Simulation summary

At the r2SCAN+rVV10 level, the etch step *ZnF2 + HCl(g) → *ZnF2-Cl + H (on 1 F) (HCl splitting its H-Cl bond) on fluorinated wurtzite ZnO(0001), with 5.6 bridging F per nm² (A_cell = 1.08 nm²) (remark: not checked against measurements; other bonds change too; the polar slab has an unscreened field; the product isn't quite the equation's) shows a ΔE_rxn from isolated reactants to product of -1.20 eV.
At the DLPNO-CCSD(T)/CBS//B3LYP-D4 plus ωB97M-V/SMD solvation level, the formation of GeF(OH)3 and Ge(OH)4 from HF and Ge(OH)3(OGe(OH)3) in an aqueous medium (1 M undissociated species in pure water, implicit solvent only) (remark: checked against only a few measurements; the continuum hydrates HF too weakly) shows a ΔrG(25 °C) of -25.0 kJ/mol.
According to HSE06, a defect pair of an oxygen-site vacancy and a substitutional carbon impurity at the oxygen site in alpha-aluminum oxide (ground-state structure at each charge state q) (remark: the supercell may bias an open shell's anisotropy; its two charges lie on unlike sites or axes; not checked against measurements) has a thermodynamic transition level ε(+2/+1) relative to the valence band maximum at a hydrostatic volumetric strain of -1.5% of 2.951 eV, a thermodynamic transition level ε(+2/+1) relative to the valence band maximum at a hydrostatic volumetric strain of +1.5% of 2.790 eV, a (+2/+1) charge transition level above the VBM at -2% biaxial strain in the (001) plane of 2.909 eV, a (+2/+1) charge transition level above the VBM at +2% biaxial strain in the (001) plane of 2.633 eV, a (+2/+1) charge transition level above the VBM at -1% strain under uniaxial stress along [100], most favorable defect orientation of 2.892 eV and a (+2/+1) charge transition level above the VBM at +1% strain under uniaxial stress along [100], most favorable defect orientation of 2.852 eV.
At the B2GP-PLYP-D3(BJ)//ωB97X-D3(BJ) level, the gas-phase dissociative ionization e⁻ + WPhF5 → WF5⁺ + Ph + 2 e⁻ (remark: not checked against measurements) shows a 0 K thermochemical threshold energy of 11.67 eV.
According to optB88-vdW//rev-vdW-DF2, BH2 adsorbed on F-precovered Ir(111) with 7.8 F atoms per nm² (slab cell with a surface area of 1.03 nm²) (remark: the same calculation in rev-vdW-DF2 missed its lab check on clean surfaces) has a ΔEf [BH3(g)/H2(g) reference] of -2.05 eV and a shift in adsorption energy vs. the clean surface (positive if weaker) of -0.02 eV.
At the HSE06 ΔSCF on r2SCAN+rVV10 geometries level, a C atom (bonded to 3 H and C; one of 3 alike) of intact adsorbed dicobalt hexacarbonyl tert-butylacetylene on clean surface of InGaZnO4 in the amorphous phase (areal coverage of 0.86 per square nanometer) (remark: its lab check passed, but had no case like this; one small patch, and a learned potential made the glass) shows a BE(C 1s) relative to E_vac of the surface prior to adsorption (single-line experimental calibration) of 290.29 eV.
At the ωB97X-D3(BJ) level, gaseous SiMe3(CF3) (name: trimethyl(trifluoromethyl)silane) shows a minimum center–ligand bond length r(Si–C) of 1.862 Å, a longest Si–C distance from the central atom to a ligand of 1.935 Å, a smallest C–Si–C bond angle of 106 deg and a widest C–Si–C angle of 113 deg.
According to ωB97M-V//r2SCAN+rVV10, the reaction SiMe2(tBu)(NMe2) → SiMe2(tBu)* + NMe2* (with further changes of bonds; SiMe2(tBu)(NMe2) = (tert-butyl)(dimethylamino)dimethylsilane) on amorphous HfO2 surface bearing 6.7 OH groups per nm² (in-plane cell area 1.19 nm²) (remark: not checked against measurements; one patch of a glass that a learned potential made; other bonds change too) has an adsorbed-product state energy with respect to the isolated reactants of -2.42 eV.
At the r2SCAN+rVV10 level, polar orthorhombic (Pca21) Hf0.5Zr0.5O2 ((011) film at +1% biaxial strain, one quasi-random Hf16Zr16O64 cell, single domain, axis 1 the long one and 3 along the polarization as counted from fluorite) (remark: not checked against measurements) shows an out-of-plane d33,f of a substrate-clamped film of -2.47 pm/V.
According to ωB97X-D3(BJ), the saddle point for the gas-phase BBr3 + SiH2Cl2 → BBr2Cl + SiH2BrCl ligand-exchange reaction (singlet-state reaction) has a breaking boron–bromine bond distance of 2.06 Å, a Mayer bond order of the breaking B–Br bond of 0.91, a breaking silicon–chlorine bond distance of 2.32 Å, a Mayer bond order of the breaking Si–Cl bond of 0.67, a r(B–Cl) for the bond being formed of 1.94 Å and a Mayer bond order of the incipient B···Cl bond of 0.82.
According to RPBE//rev-vdW-DF2, Ta(CH3CH(CH2)CH3)Br4 on Al-terminated Al3Ta(110) (remark: the same calculation in rev-vdW-DF2 missed its lab check) has a formation energy referenced to solid Ta and gas-phase HBr, CH4 and H2 of -0.11 eV.
According to optB88-vdW//r2SCAN+rVV10, the reaction SiMe2(NMe2)2 → C6H17N2Si* + H* (by C-H scission; SiMe2(NMe2)2 = bis(dimethylamino)dimethylsilane) on clean ruthenium (0001) surface (in-plane cell area 1.01 nm²) (remark: not checked against measurements) has a reaction energy to the adsorbed products relative to the separated reactants (annealed surface) of -2.15 eV.
According to r2SCAN+rVV10//rev-vdW-DF2, the reaction MoO2Cl2* + H* → MoO2Cl* + HCl* on Si-terminated tetragonal MoSi2(112) precovered with 7.3 H per nm² (1.24 nm² cell) (remark: the same calculation in rev-vdW-DF2 missed its lab check on clean surfaces' barriers; the barrier may be far too high, as the path may not begin at the reactant's lowest pose; the surface itself rearranges; the layer rearranges into a higher form than its reference, and a lower one may exist; the clean surface's value is doubtful) has a TS energy shift, covered minus clean surface, gas-referenced of 1.08 eV.
At the optB88-vdW//rev-vdW-DF2 level, CH2C* on Si-terminated CoSi2(111) (remark: the same calculation in rev-vdW-DF2 missed its lab check) shows a ΔEf [CH4(g)/H2(g) reference] of 2.76 eV.
According to ωB97M-V//ωB97X-D3(BJ), AlF3 + Al(CH3)3 → Al(CH3)F2 + Al(CH3)2F (gas-phase ligand exchange) (remark: not checked against measurements) has a ΔH_rxn at 298 K of -40.4 kJ/mol, a ΔrG(100 °C, 1 bar) of -47.7 kJ/mol, a ΔrG(200 °C, 1 bar) of -49.7 kJ/mol, a ΔrG(300 °C, 1 bar) of -51.6 kJ/mol and a ΔrG(400 °C, 1 bar) of -53.6 kJ/mol.
At the rev-vdW-DF2 level, an ordered monolayer of the carboxylic acid C13H23F3O2 (R-COOH → RCOO* + H*, R = 12,12,12-trifluorododecyl, H* on a surface anion) on bare Cu2O(111) (2.15 molecules per nm², 2 per cell) (remark: this kind of calculation missed its lab check; a non-stoichiometric surface may be more stable; protons moved, so the layer isn't quite the equation's product; includes a rearrangement of the surface) shows a monolayer thickness (top atom of the uncoated surface to top atom of the molecules, excluding H) of 9.7 Å.
According to transition-state theory on rev-vdW-DF2//r2SCAN+rVV10, butanal adsorbed on a-Si3N4 with an areal density of 4.3 per nm² for NH2 and 4.3 per nm² for NH (in-plane cell area 1.16 nm²) (remark: not checked against measurements; one patch of a glass that a learned potential made; the slab has a lower form) has an Arrhenius activation energy Ea,des for desorption of the intact molecule, T = 250 °C of 0.51 eV, a log10 of the rate coefficient for molecular desorption in s⁻¹ at 150 °C of 10.9, a log10 of the rate coefficient for molecular desorption in s⁻¹ at 250 °C of 12.0 and a log10 of the rate coefficient for molecular desorption in s⁻¹ at 350 °C of 12.8.
At the ωB97X-D3(BJ) level, gaseous RuH2(PF3)4⁺ (doublet, cation of: dihydridotetrakis(trifluorophosphine)ruthenium) shows a q_Hirshfeld(Ru) of 0.09 e, a charge on each hydrogen atom by Hirshfeld partitioning of -0.02 e, a least positive Hirshfeld charge on one trifluorophosphine ligand of 0.23 e, a most positive Hirshfeld charge on one trifluorophosphine ligand of 0.25 e, a Hirshfeld ρs(Ru) of 0.58 and a Hirshfeld spin population ρ_spin of each H of 0.00.
At the r2SCAN level, an interstitial hydrogen atom in rutile (titanium dioxide) (charge +1, Cs symmetry, local vibrational mode: the highest of 2, mainly a stretch of O-H) (remark: the perfect host has unstable modes in r2SCAN; the neighbours' giving way would lower it by roughly 1%) shows an anharmonic fundamental wavenumber without mode coupling of 3322 cm-1, a ν_anh(0→2) of 6417 cm-1, an anharmonically corrected fundamental band position after H-to-D exchange of 2459 cm-1, an anharmonic H/D frequency ratio of 1.351 and a relative anharmonic shift from the harmonic wavenumber of -5.8 %.
At the RPBE ΔSCF on r2SCAN+rVV10 geometries level, a Mo atom (in Cl4Mo; bonded to 4 Cl, and to 4 Al of the surface) of the adsorbed product of the step MoCl5 → MoCl4* + Cl* on adsorbate-free Al(111) (areal coverage of 0.91 per square nanometer) (remark: not checked against measurements; the product may have lower forms; about the mean of a spin-split line; less sure for a transition metal in a compound) shows a Mo 3d5/2 core-level shift vs. Mo bonded to 6 C in gaseous molybdenum hexacarbonyl (adsorbate-free surface work function added) of -2.97 eV.
At the PBEsol on HSE06 geometries level, Mg on Si's site next to N on O's site in alpha-quartz SiO2 (P3221) (charge -1, spin 1, about C1 symmetry, nucleus: N with 1 Si at 1.76 Å and 1 Mg at 2.12 Å, part of the defect and with the most spin) shows a ¹⁴N Fermi contact hyperfine constant of 13.0 MHz, a ¹⁴N anisotropic hyperfine constant b (A∥ = a + 2b) of -20.1 MHz, a ¹⁴N NQCC of -5.05 MHz and an integrated spin magnetization in the atom's Voronoi volume of 1.694 electrons.
At the HSE06-D3(BJ)//r2SCAN+rVV10 level, the reaction In* + 3 F* + 2 HCOOH(g) → In vacancy + InF(HCOO)2(g) + 2 HF(g) at a top In atom (originally bonded to 6 F) on (01-12) facet of InF3 (1.17 nm² slab cell) (remark: r2SCAN+rVV10 missed its lab check on which materials etch) shows an overall energy of reaction per atom etched of 3.82 eV.
According to rev-vdW-DF2, Si-terminated NbSi2(10-12) with an adlayer of NH (slab cell with a surface area of 1.53 nm²) has an eΦ at an adsorbate coverage of 0.7 per nm² of 4.81 eV and an average Bader charge per adsorbate at a coverage of 0.7 nm⁻² of -1.26 e.
At the HSE06 level, a substitutional nitrogen impurity at the oxygen site in monoclinic zirconium dioxide (charge +2, spin 1/2, on the O site with 3 Zr at a mean 2.09 Å, about C1 symmetry, nucleus: O with 4 Zr at 2.14 to 2.29 Å, 2.62 Å from the atom with the most spin) shows a ¹⁷O principal hyperfine coupling constant (smallest in magnitude) of -1.06 MHz, a principal component of A(¹⁷O) with the second-largest magnitude of -1.22 MHz, a principal component of A(¹⁷O) with the largest absolute value of -7.36 MHz and an A_iso^core(¹⁷O) of 1.41 MHz.
According to PBEsol on r2SCAN geometries, an extra Rh atom in amorphous TiN (relaxed from the largest voids, mean over sites) (remark: not checked against measurements; a learned potential made the glass) has an E_sol vs. bulk Rh of 0.37 eV.
According to ωB97M-V//ωB97X-D3(BJ), the gas-phase dissociation tBuI⁻ (in loosely held pieces) → tBu + I⁻ (parent molecule: tert-butyl iodide) (remark: not checked against measurements) has a dissociation energy (T = 0 K) of 0.21 eV.
According to ωB97X-D3(BJ), gaseous ZrClF3 has a dipole moment of 0.17 D.
According to r2SCAN+rVV10, the band of the Ge-H stretch of GeH bonded to three Ge (one mode per cell) at the reacting site after the step Si2H6(g) → Si2H5* + H* (at neighbouring atoms of two dimers in one row (bare Ge and bare Ge)) on clean Ge(001)-2×1 (2.6 nm² cell) (remark: the product may have lower forms) has an ω_harm of 2025 cm-1, an anharmonic wavenumber ν̃_anh (Morse approximation) of 1943 cm-1 and a harmonic wavenumber ν̃ of the deuterated analogue (D instead of H) of 1441 cm-1.
According to ωB97X-D3(BJ), gaseous BH(PH3)⁻ (doublet, anion of: hydrido(phosphine)boron) has an E_ZPE of 0.911 eV, a lowest normal-mode frequency (harmonic) of 228 cm-1 and a highest harmonic frequency of 2462 cm-1.
According to PBEsol on HSE06 geometries, interstitial H next to interstitial H in 4H-SiC (P63mc) (4H polytype, charge -1, spin 1/2, about C1 symmetry, nucleus: Si with 4 C at 1.89 to 1.90 Å and 1 H at 1.95 Å, 1.95 Å from the atom with the most spin) (remark: this charge is never the stable one; the isotropic part lacks core polarization) has a Si-29 contact hyperfine constant of -35.9 MHz and a ²⁹Si dipolar hyperfine coupling T (A∥ = a_iso + 2T) of -0.40 MHz.
At the ωB97X-D3(BJ) level, gaseous Mg(OMe)2⁺ (doublet, cation of: dimethoxomagnesium) shows a minimum center–ligand bond length r(Mg–O) of 1.717 Å, a longest Mg–O distance from the central atom to a ligand of 1.965 Å and an O–Mg–O angle of 178 deg.
According to r2SCAN, a Zn atom (neighbours O at 1.97, 2.03 and 2.11 Å; H at 1.64 Å; nearest metal Zn at 2.77 Å; 1.64 Å from the defect) at interstitial H (charge -1; as H on metal; nearest metals Zn at 1.6 Å, Zn at 1.9 Å, Zn at 2.6 Å, Ga at 2.8 Å and Zn at 3.2 Å) in a-InGaZnO (In:Ga:Zn = 1:1:2) (remark: such values missed their lab check; a learned potential made the glass; usually not the lowest form at this charge) has a ⁶⁷Zn quadrupole coupling constant (C_Q) of 44.0 MHz and an asymmetry ηQ of the quadrupole coupling tensor of 0.28.